Calculated properties

Q: What does GGA-PBEsol give for the Pt_Ru defect in RuCoAl2 (I4/mmm) (25% Pt-doped)?
A: The a-axis lattice constant is 4.123 angstrom, the cell parameter along the c axis is 11.66 angstrom, the average nearest-neighbor distance at the 8-coordinate dopant site is 2.573 angstrom and the ΔV_atom/V_atom is 0.797 %.

Q: What does PBEsol+D3 give for the theta-alumina(001) surface (C2/m) (5.5 Å thin film) (remark: doubtful: it includes the strain energy of another functional's geometry)?
A: The E_surf is 1.73 J/m^2.
In experiments on Al2O3 (phase not stated), the mean surface energy is 0.905 J/m² (face).

Q: What does GGA-PBEsol give for RuCuAl4 (R-3m)?
A: The a-axis lattice constant is 4.083 angstrom, the cell parameter along the c axis is 20.30 angstrom, the ρ is 4.633 g/cm3, the ⟨dNN⟩ is 2.502 angstrom and the shortest interatomic distance is 2.498 angstrom.

Q: What does GGA-PBE give for InGaAlP3 (Imm2)?
A: The volume is 22.6 Å^3/atom.

Q: What does PET-OMAD-S (machine-learned potential) give for the (010) surface of HfTa2C3 (Immm) (4.5 Å film)?
A: The E_surf is 1.84 J/m^2.

Q: What does GGA-PBE give for a freestanding sheet of HfNb3S8?
A: The work function φ is 6.04 eV.

Q: What does GGA-PBE give for the fcc nickel(111) surface (16.2 Å thin film)?
A: The E_surf is 1.91 J/m^2.
When Ni (Fm-3m) is measured, the mean surface energy is 2.28 J/m² (solid-vapor surface).

Q: What does PBE+D3(BJ) give for a freestanding sheet of HfVSe4 (P2/m) (1 layer thick)?
A: The formation energy from the elements is -0.84 eV atom⁻¹.

Q: What does PBE+D3(BJ) give for a freestanding sheet of Ga2TeSe (P63mc) (2L)?
A: The reciprocal of the direction-averaged inverse hole effective mass is 0.208 mₑ.

Q: What does GGA-PBEsol give for the PdNiGeSi(100) surface (Pmn21) (5.2 Å thin film)?
A: The ⟨dNN⟩ is 2.308 angstrom, the film thickness (nucleus to nucleus) is 3.475 angstrom and the shortest interatomic distance is 2.246 angstrom.

Task: estimate the GGA-PBEsol result for HfCoNiSi2 (I-4m2) (remark: doubtful: it includes the strain energy of another functional's geometry).
Answer: formation energy from the elements -0.81 eV atom⁻¹

Q: What does GGA-PBEsol give for the Ca_Sr[0] defect in SrCaSi (Pnma) (24-atom cell, μi = μi(pure element))?
A: The defect formation energy is 0.03 eV.